Q: What does HSE give for a (001) thin film of ZrTiSi (approximately 7 Å thick, indexed in the unit cell of the ordered structure)?
A: The calculated band-gap energy is 0.0 eV.

Q: What does HSE give for a PtNi$_{3}$(010) slab (No. 12) (3.9 Å thick)?
A: The calculated band-gap energy is 0.0 eV.